Crystal & Space group & System & Functional & Remark & Result \\
\hline
gaseous Mo(OH)3 & - & name: trihydroxomolybdenum & G0W0@ωB97X-D3(BJ)//ωB97X-D3(BJ) & not checked against measurements & binding energy of occupied level 7 (counted from the highest, with levels of like energy grouped) 12.5 eV; binding energy of occupied level 8 (counted from the highest, with levels of like energy grouped) 12.9 eV; binding energy of occupied level 9 (counted from the highest, with levels of like energy grouped) 13.2 eV; binding energy of occupied level 10 (counted from the highest, with levels of like energy grouped) 16.4 eV; binding energy of occupied level 11 (counted from the highest, with levels of like energy grouped) 16.8 eV; binding energy of occupied level 12 (counted from the highest, with levels of like energy grouped) 30.3 eV \\
amorphous Si3N4 surface bearing 4.3 fluorine atoms and 4.3 NH groups per square nanometer & - & etch step (*N)SiF3 + CF4(g) → *N(CF3) + SiF4(g) (CF4 breaking the last Si-N back bond; once the site has reacted with 2 HF), Si site with initial Si-F bond lengths of 1.57, 1.58 and 1.58 Å and Si-N of 1.67 Å, cleavage of the 1.67 Å bond, 1.16 nm² surface cell & r2SCAN+rVV10 & a structure isn't fully relaxed; one patch of a glass that a learned potential made; one site of one small amorphous model; the surface is metastable, as it has a lower form & change in the cell's outward dipole (at the transition state, from the surface before the step) -0.06 e Å; Hirshfeld charge of the reacting N atom (at the transition state) -0.32 e; Hirshfeld charge of the reacting Si atom (at the transition state) 0.50 e; Hirshfeld charge of the reacting C atom (at the transition state) 0.40 e; Hirshfeld charge of the reacting F atom (at the transition state) -0.25 e \\
the reaction HfCpCl* → Hf(Cp)* + Cl* on Si-terminated HfSi(210) (axes b < c < a) & - & - & rev-vdW-DF2 & - & Hf-Cl distance in the transition state (breaking bond) 3.47 Å; magnitude of the transition state's imaginary frequency (rigid slab) 57 cm-1; net Bader charge on the adsorbate in the transition state 0.01 e; zero-point correction to the forward barrier -0.01 eV \\
GaN(0001), with OH on three in four of the top Ga atoms and H2O on the rest, after adsorbing 3.8 HCl per nm² & - & removal of one surface atom as NH3(g), 1.05 nm² cell & rev-vdW-DF2//r2SCAN+rVV10 & not checked against measurements; a rebuilt layer, which a real surface needn't reach; an upper bound; the polar slab has an unscreened field; the starting surface has a lower form & removal energy (at the easiest site found, with any ligands taken from the surface) 1.30 eV \\
amorphous ternary oxide containing indium and gallium in a mole ratio of 2 to 1 & - & O atom (bonded to 3 In; 3.15 Å from the defect) at interstitial H (charge -1; as a hydroxyl; nearest metals In at 2.8 Å, In at 2.8 Å, In at 3.0 Å, In at 3.0 Å and In at 3.2 Å) & r2SCAN & such values missed their lab check; a learned potential made the glass; metals trap two of the electrons, and in HSE06 such forms are almost never as stable as charge +1; includes a lasting rearrangement of the glass & quadrupole coupling C_Q of ¹⁷O 5.51 MHz; field-gradient asymmetry η 0.31 \\
single Pt adatom on a pseudomorphic Ag bilayer on Pt(111) & - & - & transition-state theory on RPBE with PBEsol's prefactor & not checked against measurements; the added element's arrangement is assumed & rate per path of hopping in the easiest direction (25 °C) 4e+10 s⁻¹; rate per path of hopping in the easiest direction (100 °C) 8.5e+10 s⁻¹ \\
single Co adatom on Ru(0001) with 0.25 ML Zn substituted into the top layer & - & - & transition-state theory on RPBE with PBEsol's prefactor & not checked against measurements; the added element's arrangement is assumed & rate per path of hopping in the easiest direction (25 °C) 0.069 s⁻¹; rate per path of hopping in the easiest direction (100 °C) 40 s⁻¹; rate per path of hopping in the easiest direction (250 °C) 56000 s⁻¹; rate per path of hopping in the easiest direction (400 °C) 3.1e+06 s⁻¹ \\
(0001)-oriented wurtzite-phase ZnO, surface-hydroxylated to 5.6 bridging OH groups/nm² & - & surface Zn atom (bonded to 4 O; 1.4 Å below the adsorbate-free surface's top heavy atom) beside the adsorbed product of the step O-ZnEt* + OH → O-Zn(OH)* + Et (earlier: ZnEt2 binds at O-H and loses Et as C2H6), surface coverage 0.92 nm⁻² & r2SCAN ΔSCF on r2SCAN+rVV10 geometries & its lab check passed, but had no case like this; the slab has an unscreened polarization field; the slab's own field lowers the top's lines by roughly 0.2 eV against the substrate's; its calibration, in a metal, may not carry over; the product may have lower forms & core-level Zn 2p3/2 binding energy (from the vacuum level of the adsorbate-free surface, calibrated to one measured line) 1024.75 eV \\
vitreous WO3 & - & reaction W-O + H2O → W-OH + H-O of one molecule with one W-O bond, at one 1.69 Å bond picked as typical, with the attacked W bonded to 5 O, and the leaving O to 1 W, in the product & r2SCAN+rVV10 & a learned potential made the glass; its cells are open ones, with large voids; the attacked bond doesn't fully break & Bader charge of the attacked W 3.11 e; Bader charge of the leaving O -1.08 e; Bader charge of the molecule's O -1.17 e; Bader charge of the transferred H 0.67 e \\
amorphous ternary oxide containing indium and zinc in a mole ratio of 2 to 1 & - & O atom (bonded to 3 In and 1 Zn; 3.20 Å from the defect) at an O vacancy holding two H (charge 0; as two H on metals; the missing O was bonded to 2 In and 2 Zn; nearest metals Zn at 2.1 Å, In at 2.3 Å, In at 2.5 Å, In at 3.0 Å and Zn at 3.3 Å) & LAK on r2SCAN geometries & such values missed their lab check; a learned potential made the glass; includes a lasting rearrangement of the glass & quadrupole coupling C_Q of ¹⁷O 2.62 MHz \\
HF-mediated Si–O bond scission in the SiO2 model cluster SiF3-OSiH3 in water & - & no explicit water beyond the model, etchant concentration 1 mol·L⁻¹, associative mechanism & r2SCAN-D4/SMD//B3LYP-D4 & this method missed its lab check; no saddle was found, so a constrained structure stands in for it; in ωB97M-V/SMD it lies below a neighboring minimum, so is no barrier from that side & Gibbs energy of the second transition state relative to the separated reactants (Si-O breaks, 25 °C) 12.0 kJ/mol \\
C dangling bond with three C back-bonds near the SiO2-on-diamond(111) interface & - & 0.7 Å into the diamond from interface 1, total charge 0, reaction: C• + H2 → C-H + H & HSE06 & one path at one site in one model; not checked against measurements & energy of the initial state relative to the neutral dangling bond alone and H2 in the gas 0.11 eV; energy of the transition state relative to the neutral dangling bond alone and H2 in the gas 0.65 eV; energy of the final state relative to the neutral dangling bond alone and H2 in the gas 0.09 eV; reaction energy from separated reactants to separated products 0.02 eV \\
niobium carbide (NbC) & Fm-3m, #225 & gallium diffusion via vacancies, substitutional on the C site, paired with V_C & RPBE on r2SCAN geometries & the same calculation in r2SCAN missed its lab check; the ideal crystal is unstable in this method & activation energy of diffusion at a fixed vacancy concentration 2.60 eV \\
Rh(NH2)2F4 + NH3 → Rh(NH2)3F3 + HF TS (protolysis, gas phase) & - & quartet surface & ωB97X-D3(BJ) & - & Rh-F distance (breaking bond) 2.92 Å; Rh-F Mayer bond order (breaking bond) 0.10; H-N distance (breaking bond) 1.60 Å; H-N Mayer bond order (breaking bond) 0.16; Rh-N distance (forming bond) 2.81 Å; Rh-N Mayer bond order (forming bond) 0.11 \\
Co(CH3N(CH3)CH2CHN(CH3)CH3)Cl2(ad) → CoCl2(ad) + CH3N(CH3)CH2CHN(CH3)CH3(ad) on CoSi2(111) (Si-terminated) & - & - & harmonic transition-state theory on RPBE//rev-vdW-DF2 & a bond is so stretched that an adsorbate may be little more than its pieces & log10 of the forward rate constant in s⁻¹ (200 °C) 13.0; log10 of the forward rate constant in s⁻¹ (300 °C) 13.1; log10 of the forward rate constant in s⁻¹ (400 °C) 13.1 \\
MgZnO2 in space group Pmc2₁ with 3.12% Sb substitution on the Zn sublattice, 6.6×10²⁰ cm⁻³ & - & ordered (non-random) alloy, ordered array of neutral dopants, undoped-host r2SCAN cell, site point group Cs, SOC off & TASK on r2SCAN geometries & not checked against measurements; another form is close in energy, and other methods may prefer it & shift on doping of the lowest level into which the valence band edge splits -0.075 eV; spectral weight of the lowest level into which the valence band edge splits 35 %; shift on doping of the second-lowest level into which the valence band edge splits 0.031 eV; spectral weight of the second-lowest level into which the valence band edge splits 57 % \\
hydroxylated bixbyite Y2O3 (111) surface, bridging OH density 3.1 nm⁻², following replacement of 3.1 OH nm⁻² by Br & - & reaction OH(surface) + HBr(g) → Br(surface) + H2O(g), 1.94 nm^2 surface supercell & RPBE//r2SCAN+rVV10 & not checked against measurements & mean reaction energy (from zero up to this coverage) -0.56 eV; mean reaction energy (from 2.1 per nm² up to this coverage) -0.08 eV \\
amorphous ternary oxide containing indium and gallium in a mole ratio of 1 to 1 & - & In atom (bonded to 5 O; 3.79 Å from the defect) at interstitial H (charge -1; as H on metal; nearest metals Ga at 1.5 Å, Ga at 1.7 Å, Ga at 2.9 Å, In at 3.0 Å and In at 3.3 Å) & r2SCAN & such values missed their lab check, which had only other elements; a learned potential made the glass; usually not the lowest form at this charge & quadrupole coupling C_Q of ¹¹⁵In 160 MHz; field-gradient asymmetry η 0.33 \\
second transition state in the aqueous cleavage of the Si-O bond of Si(OH)2-O in the ring Si(OH)2O(SiH2O)3 (a cluster model of SiO2) by two HF & - & 3 further explicit waters, etchant at 1 mol/L, its parts already together, associative path; at this point: H transfer & ωB97M-V/SMD//B3LYP-D4 & - & Si-O Wiberg bond order (bond to the leaving group) 0.69; intrinsic atomic orbital charge on the central Si 1.92 e; intrinsic atomic orbital charge on the leaving O -1.02 e \\
monoclinic HfO2 & P21/c & Tc on Hf's site, charge -1, spin 1, about C1 symmetry, nucleus: O with 1 Tc at 2.00 Å and 2 Hf at 2.04 to 2.07 Å, 2.0 Å from the atom with the most spin & PBEsol on HSE06 geometries & - & isotropic ¹⁷O hyperfine coupling a -0.80 MHz; axial ¹⁷O hyperfine coupling b (A∥ = a + 2b) -3.48 MHz; quadrupole coupling eQVzz/h of ¹⁷O -2.37 MHz; net spin on the atom (in its Voronoi cell) 0.077 electrons \\
coherently strained Si0.5Ge0.5 on (001) silicon & - & Si atom (bonded to 1 H at 1.71 Å and 4 Si at 2.33 to 2.53 Å; bonded to the added H; 6.3 Å into the Si from the interface) at interstitial H (charge -1; 7.3 Å into the Si from the interface) in a stack & HSE06 ΔSCF & atoms' shifts narrowly missed their lab check; one small model of the interface; the frozen core made Si's shifts 12% too large in test molecules & core-level Si 2p binding-energy shift (relative to the same atom without the defect) -0.43 eV \\
vitreous Hf2Si2O5N2 & - & reaction Si-N + HCl → Si-Cl + H-N of one molecule with one Si-N bond, one site chosen for a low TS energy: bond length 1.75 Å, Si under attack bound to 2 O and 2 N, departing N bound to 3 Si at 110° and 120° from the bond & rev-vdW-DF2 on r2SCAN+rVV10 geometries & not checked against measurements; a learned potential made the glass; other bonds change too; the search is unsure in glasses with a metal & energy of the molecule beside the bond before it reacts (relative to the free gas and the empty glass) 1.02 eV \\
vitreous In2O3 & - & reaction In-O + NH3 → In-NH2 + H-O of one molecule with one In-O bond, one typical reaction site, bond length 2.24 Å, first shell of the attacked In: 6 O, of the leaving O: 4 In at 99°, 100° and 103° to the bond & rev-vdW-DF2 on r2SCAN+rVV10 geometries & barely checked against measurements; a learned potential made the glass; other bonds change too; probably about 0.2 eV too low, to judge by coupled cluster on molecules; the search is unsure in glasses with a metal; includes the molecule's move from another atom, where it may react more easily; the attacked bond doesn't fully break & activation barrier (from the molecule's lowest state beside the bond) 0.98 eV \\
IGZO (InGaZnO4) & P2/m, #10 & (Al_Zn + O_i) complex, no cation disorder, net spin moment 0 μB in charge state +1 and 1 μB in charge state 0, charge state +1 being a metastable configuration & HISS & a lower electronic state was found; one charge is never the lowest (negative U); from an extrapolated curve; such values missed their lab check & relaxation energy (charge 0, from the geometry of charge +1) 4.16 eV; Huang Rhys factor (charge 0, from the geometry of charge +1) 110 \\